Calculated properties

- single Pb atom on bicrystalline freestanding monolayer h-BN, 21.8° tilt boundary, 5-7 ring structure with N-N bonds, at the transition state for passing through: r²SCAN+rVV10 h above the central plane of the sheet 0.16 Å, Bader charge on the Pb atom 1.24 e, local magnetic moment on the Pb atom from Hirshfeld partitioning 0.00 Bohr magnetons, spin moment of the whole cell (N↑ − N↓) 0.0 Bohr magnetons, shortest Pb-N distance 2.08 Å, shortest Pb-B distance 2.15 Å
- one Cd atom on free-standing monolayer 1H-WSe2 with two neighbouring Se vacancies in the upper face, at the transition state for passing through: r²SCAN+rVV10 h above the central plane of the sheet -1.95 Å, Bader charge on the Cd atom 0.57 e, local magnetic moment on the Cd atom from Hirshfeld partitioning 0.04 Bohr magnetons, spin moment of the whole cell (N↑ − N↓) 0.0 Bohr magnetons, shortest Cd-Se distance 2.39 Å, shortest Cd-W distance 2.89 Å
- Cs adatom on free-standing 1L 1H-MoSe₂ with one top-face Se atom exchanged for O, where it lands from below: r²SCAN+rVV10 (remark: this method missed its lab check) h above the central plane of the sheet -4.59 Å
- Nb adatom on free-standing 1L 1H-WS₂ with one top-face S atom exchanged for O, at the transition state for passing through: r²SCAN+rVV10 h above the central plane of the sheet -0.74 Å, Bader charge on the Nb atom 1.42 e, local magnetic moment on the Nb atom from Hirshfeld partitioning 0.22 Bohr magnetons, spin moment of the whole cell (N↑ − N↓) 1 Bohr magnetons, shortest Nb-O distance 2.02 Å, shortest Nb-S distance 2.30 Å
- one Y atom on suspended single-layer 1H-MoSe₂ with a vacancy cluster of one Mo plus three nearest-neighbour Se atoms, cut from the top face, where it lands from above: r²SCAN+rVV10 (remark: this method missed its lab check) h above the central plane of the sheet 0.70 Å
- one Re atom on free-standing monolayer 1T-SnS2 with one S vacancy in the upper face, at the transition state for passing through: r²SCAN+rVV10 h above the central plane of the sheet 1.14 Å, Bader charge on the Re atom 0.40 e, local magnetic moment on the Re atom from Hirshfeld partitioning 2.62 Bohr magnetons, spin moment of the whole cell (N↑ − N↓) 3 Bohr magnetons, shortest Re-S distance 2.54 Å, shortest Re-Sn distance 2.60 Å
- one Sc atom on suspended single-layer 1H-WS₂ with a vacancy cluster of one W plus three nearest-neighbour S atoms, cut from the top face, where it lands from above: r²SCAN+rVV10 (remark: this method missed its lab check) h above the central plane of the sheet 0.51 Å
- one Ta atom on free-standing monolayer 1H-MoS₂ with one S vacancy in the top face, under 2% biaxial tensile strain, at the transition state for passing through: r²SCAN+rVV10 h above the central plane of the sheet 0.58 Å, Bader charge on the Ta atom 1.32 e, local magnetic moment on the Ta atom from Hirshfeld partitioning 0.07 Bohr magnetons, spin moment of the whole cell (N↑ − N↓) 1 Bohr magnetons, shortest Ta-S distance 2.39 Å, shortest Ta-Mo distance 2.46 Å